Computed values

According to DFT (r2SCAN), V6Mo5Fe [#71] has a C11 of 318 GPa, a C12 of 130 GPa, a C13 of 196 GPa, a C22 of 388 GPa, a C23 of 130 GPa and a C33 of 319 GPa.

At the r²SCAN+rVV10 level, BaCa2LaTe4 [#10] shows a ratio of absorption cross-section to particle volume for a small sphere suspended in water at wavelengths of 400 to 700 nm of 2.5 μm²/μm³ and a ratio of absorption cross-section to particle volume for a small sphere suspended in water at wavelengths of 700 to 1350 nm of 8.8 μm²/μm³.